Calculated properties

At the r²SCAN+rVV10 level, tetragonal (P42/nmc) ZrO2 with N on 3.12% of the anion sites and compensating vacancies on 1.56% of the O sites (clamped to the polar phase's (111) plane at -2% biaxial strain, in its own lowest orientation, Zr32O61N2 cell) shows a crystallographic density of 6.108 g/cm3 and an effective polar phonon frequency ω_eff of 212 cm⁻¹.
According to scalar-relativistic LDA, a free pair of neutral sodium and sulfur atoms (lowest-lying state found, measured from the free-atom dissociation limit) (remark: not checked against measurements) has a pair interaction energy at an interatomic distance of 0.9 Å of 61.03 eV, a pair interaction energy at an interatomic distance of 1 Å of 39.82 eV, a pair interaction energy at an interatomic distance of 1.1 Å of 26.81 eV, a pair interaction energy at an interatomic distance of 1.2 Å of 18.39 eV, a pair interaction energy at an interatomic distance of 1.3 Å of 12.58 eV and a pair interaction energy at an interatomic distance of 1.4 Å of 8.300 eV.
According to PBEsol ΔSCF on r²SCAN+rVV10 geometries, a surface Co atom (bonded to 9 Co, and to C of the adsorbate; level with the adsorbate-free surface's top heavy atom; one of 6 alike) beside reacted Mo(CO)6 (split into C5MoO5 (on Co) and CO (on Co)) on clean (0001) surface of cobalt (at a coverage of 1.19/nm²) (remark: its lab check passed, but had no case like this; other products may be lower; about the mean of a spin-split line) has a Co 2p3/2 BE shift from the substrate signal of -0.17 eV.
At the r²SCAN ΔSCF on r²SCAN+rVV10 geometries level, an N atom (in C9H24HfN3; bonded to 2 C and Hf; one of 2 alike) of the adsorbed product of the step Hf(NEtMe)4 → Hf(NEtMe)3* + NEtMe* on unpassivated silicon (100) in the p(2×2) tilted-dimer structure (at a coverage of 0.85/nm²) (remark: not checked against measurements; the product may have lower forms) shows a N 1s core-level shift relative to N bonded to 2 C and one Hf in gas-phase Hf(NEtMe)4 of 0.68 eV, a N 1s binding energy shift excluding final-state screening, with respect to N bonded to 2 C and Hf in gas-phase TEMAHf of 2.16 eV and a N 1s core-level shift (final-state part only) vs. N bonded to 2 C and Hf in gas-phase tetrakis(ethylmethylamino)hafnium of -1.48 eV.
At the rev-vdW-DF2 level, Al(C2H5)3* on Al/Ir-terminated IrAl(110) (remark: this method missed its lab check on binding energies; a bond is so stretched that an adsorbate may be little more than its pieces; some starts fell apart, so it may be short-lived) shows a G_ads (harmonic), 10 Pa, 200 °C of -0.59 eV, a G_ads (harmonic), 10 Pa, 300 °C of -0.29 eV and a G_ads (harmonic), 10 Pa, 400 °C of 0.00 eV.
According to rev-vdW-DF2//r²SCAN+rVV10, the reaction BuSH → C4H9S* + H* (by C-H scission; BuSH = butanethiol) on clean TiC(100) (surface cell area 1.21 nm²) (remark: not checked against measurements) has a reaction energy to the adsorbed products, relative to the separated reactants of 0.14 eV.
At the transition-state theory on r²SCAN+rVV10 level, tetrakis(dimethylamido)molybdenum adsorbed on a full inhibitor layer of aniline (bound by aniline → C6H6N* + ½ H2; 2.0 per nm²), less one molecule per cell, on bare W(110) (1.48 nm² cell, gas at 10 Pa) (remark: not checked against measurements; with estimated vibrations) shows a common logarithm of the fraction of sites occupied by the intact molecule at equilibrium at 250 °C, disregarding reactions of 0.0.
At the optB88-vdW//rev-vdW-DF2 level, CH3CH2CH3 adsorbed on Ni/Si-terminated NiSi(010) (axes b < a < c) (remark: the same calculation in rev-vdW-DF2 missed its lab check) shows an adsorption energy (negative values indicate binding) of -0.39 eV and a reaction energy of formation from gaseous CH4 and gaseous H2 of 0.95 eV.
According to LDA, monoclinic (P21/c) ZrO2 with Ge on 6.25% of the cation sites (clamped to the polar phase's (111) plane at 0% biaxial strain, in its own lowest orientation, one quasi-random Zr30Ge2O64 cell) (remark: not checked against measurements; the monoclinic phase is strongly distorted) has a mean static relative permittivity at constant strain of 26.8, a strain-clamped static permittivity along the film normal, long axis at ~55° and twofold axis at ~55° to the normal, normal within its acute angle of 23.8, a tr(ε∞)/3 of 5.27, a minimum principal value of the static relative permittivity tensor at fixed strain of 17.9, an intermediate principal static κ at fixed strain of 24.9 and a maximum principal value of the clamped static dielectric tensor (constant strain) of 37.6.
According to r²SCAN, an O atom (bonded to 1 In and 2 Ga; 3.67 Å from the defect) at interstitial H (charge +1; as a hydroxyl; nearest metals In at 2.5 Å, Ga at 2.7 Å, In at 2.7 Å, In at 2.9 Å and Ga at 2.9 Å) in amorphous indium gallium zinc oxide with an atomic ratio of In:Ga:Zn = 2:1:2 (remark: not checked against measurements; a learned potential made the glass; without the cell's charged background, about 0.2 eV higher per unit of positive charge; with the core hole its sign may differ) has an initial-state contribution to the O 1s binding energy shift from the average over O atoms in the defect-free film of -0.38 eV and an O 1s binding energy shift in the initial-state approximation, relative to the same atom without the defect of 0.11 eV.
According to r²SCAN ΔSCF on r²SCAN+rVV10 geometries, a surface Cu atom (bonded to 9 Cu, and to N of the adsorbate; 0.3 Å above the adsorbate-free surface's top heavy atom) beside intact adsorbed SiMe3(NMe2) on clean (111) surface of copper (at a coverage of 1.14/nm²) (remark: its lab check passed, but had no case like this) has a binding energy of the Cu 2p3/2 photoemission line (zero at the Fermi level, calibrated using one measured line) of 932.38 eV, a Cu 2p3/2 BE shift from the substrate signal of -0.42 eV, a ΔBE_initial(Cu 2p3/2) vs. substrate peak of -0.45 eV and a final-state (screening) contribution to the Cu 2p3/2 binding energy shift from the substrate line of 0.03 eV.
At the r²SCAN level, indium interstitial in hydrogenated SiCN glass, 39 at.% hydrogen (defect charge +2, energetically preferred site of each cell, arithmetic mean over cells) (remark: this method missed its lab check; the glass is a bond-switching model; charge or spin leaves the guest in some cells) shows a shortest In–X distance (X = any atom) of 2.38 Å.